According to PBE0-D3(BJ)//ωB97X-D3(BJ), the gas-phase dissociation MgCpPh → MgPh + Cp (remark: not checked against measurements) has a dissociation energy at 0 K of 3.46 eV. At the HSE level, Sc on Si's site in beta-Si3N4 [P63/m] (charge 0, spin 1/2, about Cs symmetry, nucleus: Sc with 4 N at 1.97 to 2.06 Å, part of the defect, 2.06 Å from the atom with the most spin) (remark: not checked against measurements) shows an eQV_zz/h at the ⁴⁵Sc nucleus of 16.1 MHz and a η of 0.40. According to r2SCAN on r2SCAN+rVV10 geometries, an N atom (in a molecule with no bond to the surface; bonded to 2 C and Hf; one of 4 alike) of intact adsorbed Hf(NEt2)4 on α-cristobalite SiO2(101) with OSiMe3 and OH coverages of 2.4 and 2.4 nm⁻² (0.61 nm⁻² coverage) (remark: one of several forms of this termination) has a Bader charge on N in the ground state of -1.30 e, an atoms-in-molecules (AIM) charge on N with the core vacancy present and its charge counted of -1.21 e, a gain in QTAIM electron population of the adsorbate due to the core hole (exaggerates the charge transfer) of 0.05 and an initial-state N 1s CLS range over like atoms (max − min) of 0.16 eV. At the PBEsol + Kubo-Greenwood level, randomly placed Re atoms on Al sites in Al [Fm-3m] (2.9 per 100 lattice sites, atoms at rest, averaged over directions) shows a ρ0 of 19.4 μΩ cm and a residual resistivity per unit defect concentration of 6.7 μΩ cm per % of sites. According to GGA-PBEsol, Cr at the (11-21)[1-100] symmetric tilt grain boundary in hcp Ru (one solute atom per 0.84 nm²) (remark: only its sign in r2SCAN was checked against measurements) has a Rice-Wang ΔW_sep per solute, most favorable free-surface site on either side of the fracture (< 0 embrittling) of 0.10 eV. According to RPBE on r2SCAN geometries, Os migration by the vacancy mechanism in HfB2 [P6/mmm] (on Hf's site, paired with a vacancy of Hf) (remark: not checked against measurements; may not be converged with the cell's size) has a vacancy–solute binding energy, positive for attraction of 0.82 eV. At the r2SCAN on r2SCAN+rVV10 geometries level, a Hf atom (bonded to 4 N, and to O of the surface) of intact adsorbed Hf(NMe2)4 on AlN(10-10) with one OH on each surface Al atom and one H on each surface N atom (1.08 nm⁻² coverage) (remark: the surface is metastable, as it has a lower form; at best metastable, as a reacted form is lower) shows a Bader charge on Hf in the ground state of 2.38 e, an atoms-in-molecules (AIM) charge on Hf with the core vacancy present and its charge counted of 2.38 e and a gain in QTAIM electron population of the adsorbate due to the core hole (exaggerates the charge transfer) of 0.12. At the optB88-vdW on rev-vdW-DF2 geometries level, an ordered monolayer of the silanetriol C4H12O3Si (O-H* + R-Si(OH)3 → O-Si(OH)2R* + H2O, R = butyl) on Si(111), with one OH on each top Si atom (remark: this kind of calculation missed its lab check; the silanes aren't cross-linked) shows a surface coverage giving the lowest energy per molecule, out of 3.13 and 3.91 of 3.13 molecules/nm². At the rev-vdW-DF2 level, the band of the antisymmetric Hf-Cl stretch of Cl bonded to Hf (mixed with the skeletal bend at Ga bonded to four N; one mode per cell) at the reacting site after the step N-H* + HfCl4 → N-HfCl3* + HCl on NH2/H-terminated GaN(10-10) (one NH2 on each surface Ga, one H on each surface N) (1.0 nm² per periodic cell) (remark: not checked against measurements; the product may have lower forms; less sure, as it couples to atoms that were held) shows an IR intensity per cell from the dynamic dipole normal to the surface of 0.1 km/mol. According to HSE06 ΔSCF on r2SCAN+rVV10 geometries, an F atom (in F4S, which has no bond to the surface; bonded to S; one of 2 alike) of reacted SF6 (split into F4S (with no bond to the surface) and 2 × F (on Si)) on dimer-reconstructed Si0.5Ge0.5(100) bearing OH on Si and H on Ge in all dimers, in an alternating left-right pattern along the row (0.82 nm⁻² coverage) (remark: not checked against measurements; one random arrangement of the alloy; other products may be lower; less sure, as electrons probably drifted into a level that the hole pulls down) has a F 1s XPS chemical shift referenced to the F atom bonded to S in the free SF6 molecule of -2.03 eV. According to TASK on r2SCAN geometries, F-43m CdTe containing 9.0×10²⁰ cm⁻³ of I_Te defects (6.25% of Te sites) (regular array of uncharged dopant atoms, r2SCAN+rVV10-optimized cell of the undoped host, spin-orbit effects omitted) (remark: the same calculation in HSE06 missed its lab check) has a calculated Eg(charged) − Eg(neutral) for the undoped host with as many extra electrons in jellium of -0.057 eV. According to TASK on r2SCAN+rVV10 geometries, a (001)-oriented SrRuO3/P4mm-PbTiO3/SrRuO3 heterostructure with RuO2-terminated electrodes under short-circuit boundary conditions (film of 17 cation layers ending in PbO, SrRuO3 (cubic perovskite) electrodes matched to the film's in-plane lattice, ideal abrupt monodomain model, Ca substituted for every terminal cation at the top interface) (remark: not checked against measurements; sensitive to spin; a band edge is near the Fermi level in r2SCAN+rVV10, so carriers may spill into the film) has a difference in average electron barrier height of the two interfaces (polarization up minus down) of -0.19 eV. At the HSE06 + transition-state theory with r2SCAN prefactors level, interstitial H in amorphous In-Ga-Zn oxide (In:Ga:Zn = 2:1:1) (171-atom sample no. 8) (remark: a learned potential made the glass; the activation energy is too high, to judge by measurements) shows a log10 of the defect diffusion coefficient in cm²/s for charge state +1 at 100 °C of -22.0, a log10 of the defect diffusion coefficient in cm²/s for charge state +1 at 200 °C of -17.8 and a log10 of the defect diffusion coefficient in cm²/s for charge state +1 at 300 °C of -15.0. According to DD-RSH-CAM, substitutional ruthenium on the gallium site in Ga7AlAs8 [F-43m, #216] (atomically ordered alloy, substitution at the 4a Wyckoff site, 4 neighbouring As atoms, average site–As distance 2.46 Å) (remark: spin-orbit coupling matters here, and is left out; less sure for a partly filled d or f shell; a charge may not be stable) has a (0/1−) charge transition level above the VBM of 1.42 eV, a (0/1−) charge transition level below the CBM of 0.28 eV, a (1−/2−) charge transition level above the VBM of 1.55 eV and a (1−/2−) charge transition level below the CBM of 0.16 eV. According to HSE06 ΔSCF on r2SCAN+rVV10 geometries, a W atom (in F5W; bonded to 5 F, and to O of the surface) of the adsorbed product of the step WF6 → WF5* + F* on clean wz-ZnO(10-10) surface (0.75 nm⁻² coverage) (remark: not checked against measurements; the product may have lower forms; less sure, as electrons probably drifted into a level that the hole pulls down; less sure for a transition metal in a compound) has a W 4f7/2 CLS relative to W coordinated to 6 F in an isolated WF6 molecule of -3.73 eV. According to r²SCAN, antimony hopping between interstitial positions in zinc-blende BN (path: the lowest for long-range travel, charge +3) (remark: depends on the cell's size; a rival form or path lies close; not checked against measurements) has a migration volume ΔVm = ∂Em/∂P of 6.5 Å3, a strain derivative of the migration barrier for biaxial strain in the (001) plane (tensile positive), minimum over orientations of -619 meV/%, a rate of change of the diffusion barrier with equibiaxial tensile strain in the (001) plane, highest value over orientations of 145 meV/%, a (∂Em/∂ε)_min over orientations, uniaxial stress along [110], tension positive of -439 meV/% and a maximum strain derivative of the migration barrier over orientations, uniaxial stress along [110] (tensile strain positive) of 85 meV/%.